Computed values

[r2SCAN+D3(BJ)] CdCl2 (No. 166): lattice parameter a = 3.842 Å, c = 17.37 Å, mass density = 4.112 g/cm³, average nearest-neighbor distance ⟨d_NN⟩ = 2.642 Å, average interlayer distance d = 5.791 Å; vs observed: a = 3.854, c = 17.46 Å (hexagonal), density 4.08 g/cm³ (rhombohedral, 298 K)
[DFT (r2SCAN)] CuInSeS (010) surface (No. 9), 4.0 Å slab: surface formation energy = 0.39 J m-2
[DFT (PBEsol)] zinc-blende SiGe (110) surface (No. 216), 7.9 Å thick hydrogen-passivated film: E_vac − E_VBM = 4.58 eV
[DFT (PBEsol)] Cs5AgSeS2 (No. 8): directionally averaged hole effective mass (harmonic mean) = 2.495 m_e
[SCAN] marcasite CrSb2, Sn_{Sb}, 1 out of 16 (remark: not the ground state): density of states N(E) averaged over approximately E_F ± 0.4 eV = 0.275 states/eV per atom, spin polarisation near the Fermi level = -3.51 %, total spin moment per cell = 25.34 Bohr magnetons, maximum site-projected spin moment = 3.372 Bohr magnetons
[DFT (PBE)] Fe2Co (Fmmm): formation energy = -0.02 eV per atom
[DFT (PBE)] ScSbSe2Te (No. 160): directionally averaged hole effective mass (harmonic mean) = 0.550 m_e
[SevenNet-l3i5 (machine-learned potential)] TaNbC2 (010) surface (No. 12), 7.9 Å slab: surface formation energy = 2.53 J m-2